| Crystal | Theory | Mixing enthalpy (reference states: Ni and Pt, both in space group Fm-3m) [meV atom⁻¹] |
|---|---|---|
| Cu3Au-type Ni3Pt | SevenNet-0 (machine-learned potential) | -44.82 |